AlPt2Pd2 in I4/mmm, tetragonal, in the Pd2Au2Al lattice by DFT (PBEsol) -> mean density of states in a window of roughly ±0.2 eV centred on EF 1.111 states/eV per atom